{"formula": "Zr6MnRu3Zn2O2", "sg": "R-3m", "xc": "r2SCAN meta-GGA", "density [g/cm³]": 8.14, "energy above competing phases [meV/atom]": 81, "cohesive energy [eV/atom]": 5.78, "states at Fermi level [per eV per atom]": 0.51}
{"formula": "Ta2SbO7", "sg": "Pna21", "xc": "r2SCAN+rVV10", "density [g/cm³]": 8.12, "energy above competing phases [meV/atom]": 12, "cohesive energy [eV/atom]": 6.59}